[r2SCAN+rVV10] Ta3NbW2Ru2 (Pmm2, no. 25): density of electronic states g(E) within roughly 0.2 eV on either side of the Fermi level = 0.364 states/eV per atom
[LDA] MgZrZn (P4/nmm), +3.6% biaxial strain in the (001) plane, other dimensions held: density of electronic states g(E) within roughly 0.2 eV on either side of the Fermi level = 0.703 states/eV per atom, ΔE vs. the undeformed cell = 24.44 meV per atom, direction-averaged in-plane stress σ_ip (positive for tension) = 4.825 GPa
[vdW-DF3-opt2] Ta5W (P-3m1, no. 164): density of electronic states g(E) within roughly 0.2 eV on either side of the Fermi level = 1.140 states/eV per atom
[HSE06+D3(BJ)] Sn3SSe5 (P3m1, no. 156), keeping the Pt3SSe5 lattice (remark: doubtful: it relaxed to a cell whose proportions differ from the given one's by over 8%): density of electronic states g(E) within roughly 0.2 eV on either side of the Fermi level = 0.098 states/eV per atom
[r2SCAN+rVV10] La2Pt2Al (Immm, no. 71), keeping the La2Ni2Al lattice: density of electronic states g(E) within roughly 0.2 eV on either side of the Fermi level = 0.604 states/eV per atom
[HSE12s] TiAs (titanium arsenide) (P-6m2, no. 187), biaxial ε_∥ = -2%, (0001) plane: density of electronic states g(E) within roughly 0.2 eV on either side of the Fermi level = 0.201 states/eV per atom, degree of spin polarisation around E_F = 18.64 %, maximum local spin moment = 0.710 Bohr magnetons, ΔE vs. the undeformed cell = 9.374 meV per atom, direction-averaged in-plane stress σ_ip (positive for tension) = -4.535 GPa
[WC] MnCuAl (P4/nmm, no. 129): density of electronic states g(E) within roughly 0.2 eV on either side of the Fermi level = 0.622 states/eV per atom
[r2SCAN] MnNiCu2 (I-4m2, no. 119): density of electronic states g(E) within roughly 0.2 eV on either side of the Fermi level = 0.364 states/eV per atom, average Fermi velocity = 6.378 10⁵ m/s, degree of spin polarisation around E_F = -13.50 %, maximum local spin moment = 3.815 Bohr magnetons